Simulation summary

- LaAgF₄ (1 0 1) [P4/mmm, #123], t_film = 6.6 Å: PET-MAD-S 1.6 (machine-learned potential) surface energy 0.5 J/m²
- Y₅Ir₄Ni (1 1 0) [P4/mmm, #123], t_film = 4.7 Å: HISS (remark: doubtful: it includes the strain energy of another functional's geometry) surface energy 1.3 J/m²
- ordered ScIn₀.₈Ga₀.₂ (1 0 1) [P4/mmm, #123], t_film = 9.4 Å: HSEsol (remark: doubtful: it includes the strain energy of another functional's geometry) surface energy 1.5 J/m²
- Sc₄FeGa (1 1 0) [C2/c, #15], t_film = 12.5 Å: PBEsol surface energy 1.2 J/m²
- ruthenium monohydride (RuH) [Fm3̄m, #225], (0 0 1) facet, t_film = 11.9 Å: r2SCAN surface energy 1.8 J/m²
- TiNb3C2P2 [P3m1], (11-20) surface, 4.9 Å film: LDA (remark: doubtful: it includes the strain energy of another functional's geometry) surface energy 2.9 J/m²
- Mg2TaPt3 [P4/mmm], (101) surface, 11.1 Å film: HSE06 (remark: doubtful: it includes the strain energy of another functional's geometry) surface energy 1.9 J/m²
- AlB2-type yttrium diboride (101̄1), t_film = 6.8 Å: PBEsol surface energy 2.0 J/m²
- Ba₃MoO₆ (0 1 0) [C2/m, #12], t_film = 9.1 Å: HSE06 (remark: doubtful: the cells may differ in a second way, such as a distortion that only some of them made, so their differences needn't come from the stated change) surface energy 0.8 J/m²
- Ta3Ge2 [P4/mbm], (100) surface, 13.6 Å film: HSE03 (remark: doubtful: it includes the strain energy of another functional's geometry) surface energy 2.2 J/m²
- Ca3Ni2Ga3 [C2/m], (010) surface, 6.1 Å film: MACE-MPA-0 (machine-learned potential) surface energy 1.0 J/m²
- Cs2Al2P2S [C2/m], (010) surface, 9.9 Å film: r2SCAN surface energy 0.5 J/m²
- Fr₂Ni₃Te₄ (1 1 0) [Fmmm, #69], t_film = 8.6 Å: r2SCAN surface energy 0.6 J/m²
- Nb₃B₄ (1 0 0) [Immm, #71], t_film = 4.7 Å: r2SCAN+SOC (remark: doubtful: it includes the strain energy of another functional's geometry) surface energy 3.3 J/m²
- Rb₂LiTiCl₆ (101̄0) [P3̄m1, #164], t_film = 12.1 Å: HSE12s surface energy 0.1 J/m²
- ordered CdS₀.₅Te₀.₅ (0 1 0) [Pmc2₁, #26], t_film = 15.0 Å: Stillinger-Weber (force field) surface energy 0.6 J/m²
- InAlBP3 [Imm2], (010) surface, 7.4 Å film: LDA (remark: doubtful: it includes the strain energy of another functional's geometry) surface energy 0.9 J/m²
- Rh₄NiIn₅ (1 0 1) [P4/mmm, #123], t_film = 9.2 Å: PBEsol surface energy 1.9 J/m²
- Hf₂TiGe₂ (1 0 1) [P4/mbm, #127], t_film = 9.8 Å: HSE06 (remark: doubtful: it includes the strain energy of another functional's geometry) surface energy 2.3 J/m²
- Li₄IrO₄ (1 1 0) [I4/m, #87], t_film = 10.1 Å: PBEsol (remark: not the ground state; doubtful: two programs disagree under PBEsol) surface energy 0.6 J/m²
- Ag₂Al (1 0 1) [P4/nmm, #129], t_film = 11.1 Å: PBEsol surface energy 1.1 J/m²
- thallium hexafluorogermanate (Tl₂GeF₆) [P3̄m1, #164], (112̄0) facet, t_film = 5.8 Å: PBEsol surface energy 0.2 J/m²
- Hf₂ZrC₂N (112̄0) [P3̄m1, #164], t_film = 8.1 Å: PET-MAD-S 1.6 (machine-learned potential) surface energy 3.5 J/m²
- L12 Pt3Ag [Pm-3m], (311) surface, 5.9 Å film: r2SCAN surface energy 1.8 J/m²